With PBE, we obtain for rhombohedral ordered Sn$_{0.1}$Si$_{0.4}$Ge$_{0.5}$ (No. 160) ((11-20) biaxial strain, ε = -1%) an E$_{strain}$ of 2.278 meV atom⁻¹ and an average in-plane stress (tensile positive) of -1.473 GPa.
With Stillinger-Weber (force field), we obtain for tetragonal ordered Cd$_{0.8}$Hg$_{0.2}$Te (No. 82) ((001) biaxial strain, ε = +1%) an E$_{strain}$ of 1.262 meV atom⁻¹ and an average in-plane stress (tensile positive) of 0.585 GPa.
With MACE-MPA-0 (machine-learned potential), we obtain for monoclinic ordered In$_{0.5}$Ga$_{0.5}$As (No. 8) (uniaxial strain ε = +2.4% along [100]) an E$_{strain}$ of 3.137 meV atom⁻¹ and a stress along the uniaxial loading direction (positive for tension) of 1.589 GPa.
Calculations on tetragonal cesium lead tin chloride (Cs$_2$PbSnCl$_6$) (No. 123) (+5.4% shear deformation between [110] and [001]) with PET-MAD-S 1.6 (machine-learned potential) yield an E$_{strain}$ of 1.859 meV atom⁻¹ and a shear stress component of 0.312 GPa.